Simulation summary

At the r²SCAN molecular dynamics level, one impact of a neutral 15 eV Ar atom on WS2 monolayer (impacting along the normal, in-plane distances 0.49 Å from the uppermost S and 1.42 Å from W 1.6 Å below the top, at 0 K) (remark: one trajectory, not a mean) shows an Ar projectile depth at deepest penetration (from the topmost host atom, positive downward) of -1.12 angstrom, a closest approach d_min of the incident particle to any S atom of 1.83 angstrom, a closest approach d_min of the incident particle to any W atom of 2.95 angstrom, a largest kinetic energy acquired by a recoiling S atom of the target of 4.32 eV and a largest kinetic energy acquired by a recoiling W atom of the target of 2.17 eV.

According to r²SCAN molecular dynamics, one impact of a neutral 25 eV Ar atom on initially bare TiN(100), after adding 8.4 Cl per nm² (normal incidence, aimed 0.1 Å from the highest atom (Cl), path passing 0.10 Å from Cl 2.2 Å above the top and 0.10 Å from Ti at the top, slab at 0 K) (remark: one trajectory, not a mean) has an Ar projectile depth at deepest penetration (from the topmost host atom, positive downward) of -3.29 angstrom, a closest approach d_min of the incident particle to any Cl atom of 1.59 angstrom, a largest kinetic energy acquired by a recoiling Ti atom of the target of 14.02 eV, a largest kinetic energy acquired by a recoiling N atom of the target of 3.18 eV and a largest kinetic energy acquired by a recoiling Cl atom of the target of 9.83 eV.